{"formula": "wurtzite AlN", "sg": "No. 186", "case": "V_N–H_i center, charge +1, spin 1/2, about C1 symmetry, nucleus: N with 4 Al at 1.86 to 1.89 Å, 1.86 Å from the atom with the most spin, mean of 2 alike", "xc": "r²SCAN on HSE06 geometries", "remark": "this charge is never the stable one; the sign means little, as η is near 1", "CQ(¹⁴N) [MHz]": 0.20}
{"formula": "beta-Si3N4", "case": "Ge_N defect, charge 0, spin 1/2, on the N site with 3 Si at a mean 1.73 Å, about C3h symmetry, nucleus: N with 3 Si at 1.73 Å, 5.77 Å from the atom with the most spin, mean of 2 alike", "xc": "r²SCAN on HSE06 geometries", "remark": "this charge is never the stable one", "CQ(¹⁴N) [MHz]": -2.29, "N↑ − N↓ in the atom's Voronoi cell [electrons]": 0.005}
{"formula": "wurtzite GaN", "case": "F_N–V_Ga center, charge +2, spin 3/2, about Cs symmetry, nucleus: N with 4 Ga at 1.94 to 1.96 Å, 2.98 Å from the atom with the most spin, mean of 2 alike", "xc": "r²SCAN on HSE06 geometries", "remark": "a state with opposed spins is lower; the ground state is unsure", "CQ(¹⁴N) [MHz]": 0.19, "N↑ − N↓ in the atom's Voronoi cell [electrons]": 0.052}
{"formula": "Si2N2O", "sg": "Cmc21", "case": "B on Si's site, charge +1, spin 1, about C1 symmetry, nucleus: N with 1 B at 1.65 Å and 2 Si at 1.80 to 1.82 Å, 2.66 Å from the atom with the most spin", "xc": "r²SCAN on HSE06 geometries", "CQ(¹⁴N) [MHz]": 2.94, "N↑ − N↓ in the atom's Voronoi cell [electrons]": 0.677}